Simulation summary

At the r2SCAN+rVV10 level, substitutional Sr_Pb at the 180° domain boundary on (110) in tetragonal PbTiO$_3$ (with a and b clamped to SrTiO3, charge 0, defect at (0, 0, 0) of the non-polar parent's cell, one defect per 91 Å² of wall) (remark: not checked against measurements) shows a binding energy to the wall (positive if they attract) of 0.096 eV and a size of its energy difference between the two domains of 0.000 eV.
At the r2SCAN+rVV10 level, paired Mg_Al and O_N substituents at the 180° DW on (10-10) in wz-AlN (the zigzag inversion boundary IDB*, charge 0, defect at (0.333, 0.667, 0) and (-0.333, 0.333, 0) of the non-polar parent's cell, one defect per 185 Å² of wall) (remark: not checked against measurements) shows a binding energy to the wall (positive if they attract) of 0.220 eV and a size of its energy difference between the two domains of 0.000 eV.